Simulation summary

With r2SCAN, we obtain for CaCdPt (space group Pnma, #62) a flat-surface solar absorptance of 40 %, a LSPR quality factor −ε′/ε″ (λ = 633 nm) of 0.28, a spectral reflectance at 633 nm of 57 %, a visible light transmission (VLT) at 10 nm film thickness of 31 %, an absolute reflectance anisotropy between polarizations at 633 nm of 7 points and a ratio of the two largest principal plasma energies (smaller/larger) of 0.99.
Calculations on CaH5NiY (space group P21/m, #11) with r2SCAN yield an atomic volume of 10.1 Å^3/atom.